compound; case; theory; remark; ΔE_ads (negative means binding) [eV]
B2H6 adsorbed on bare rutile-phase SnO2(110); adsorbed without dissociation, 0.78/nm²; HSE06-D3//r2SCAN+rVV10; "not checked against measurements; depends on the slab's thickness; at best metastable, as a reacted form is lower in r2SCAN+rVV10"; -0.83